DFT results

Ga₂ReGe (space group P4₂/mnm) was studied in r2SCAN, where its modulus of rigidity equals 71 GPa and its Young's modulus (Y) equals 182 GPa.